Calculated properties

[DFT-HSE06] Pt2AuZn7(11-20) surface (P3m1), 4.3-Å-thick slab: theoretical band gap = 0.00 eV